Simulation summary

compound  functional  remark  result
the reaction MoHCp(CO)3* + H* → MoH(CO)3* + CpH* on Mo(110)  harmonic transition-state theory on RPBE//rev-vdW-DF2  only an estimate, as no saddle converged; further bonds break past the saddle  log10 of the forward rate coefficient in s⁻¹ per surface site at 200 °C, for unit coverages of the reactants -28.9; log10 of the forward rate coefficient in s⁻¹ per surface site at 300 °C, for unit coverages of the reactants -21.4; log10 of the forward rate coefficient in s⁻¹ per surface site at 400 °C, for unit coverages of the reactants -16.2; lg(k<sub>rev</sub>/s⁻¹) at 300 °C, site-normalised, unit coverages -15.6
scission of a ring bond in cyclo[C(CHC)CCCHCHCH]*, yielding CCHCHCHC(C)CHC*, on Ru(10-11)  harmonic transition-state theory on r2SCAN+rVV10//rev-vdW-DF2  the same calculation in rev-vdW-DF2 missed its lab check on barriers; the barrier may be far too high, as the path may not begin at the reactant's lowest pose  log₁₀ of the forward rate constant k<sub>f</sub> (s⁻¹) at 200 °C -0.3; log₁₀ of the forward rate constant k<sub>f</sub> (s⁻¹) at 300 °C 2.2; log₁₀ of the forward rate constant k<sub>f</sub> (s⁻¹) at 400 °C 3.9; log10(k<sub>rev</sub>/s⁻¹) at 300 °C -2.7